Computed values

Within a search for hops corrected in HSE06 (with a learned potential, which alone relaxed some or all structures), rhombohedral BiDyBr₆ (space group R3, no. 146) (ion: Br, by: vacancy, directions: 1) (remark: here with no correction for the supercell's size) is found to have a HSE06 hybrid-functional diffusion barrier of bromine vacancies along the easiest route of 0.678 eV.